compound; space group; method; result
monoclinic K₃LiAuO₄; C2/c; DFT-r2SCAN; total DOS at the Fermi energy calculated with SOC 0.67 per eV per atom
orthorhombic LaTi₂Sn; Cmcm; DFT-r2SCAN; total DOS at the Fermi energy calculated with SOC 0.50 per eV per atom
monoclinic Ba₃Zn₂Sb₄; C2/m; r²SCAN+rVV10; total DOS at the Fermi energy calculated with SOC 0.09 per eV per atom
cubic TaNb₂Ru; F-43m; DFT-r2SCAN; "total DOS at the Fermi energy calculated with SOC 0.59 per eV per atom; cohesive energy with SOC 6.85 eV per atom"
PdPt2Se6; P-31m; r²SCAN+rVV10; total DOS at the Fermi energy calculated with SOC 0.25 per eV per atom
trigonal Tl₂GeAs₂Te₆; P-3; r²SCAN+rVV10; total DOS at the Fermi energy calculated with SOC 0.09 per eV per atom
tetragonal HfNi₉Sn₂; P4/mmm; DFT-r2SCAN; total DOS at the Fermi energy calculated with SOC 0.35 per eV per atom
orthorhombic La₃Zn₃Sn₂; Cmcm; DFT-r2SCAN; total DOS at the Fermi energy calculated with SOC 0.59 per eV per atom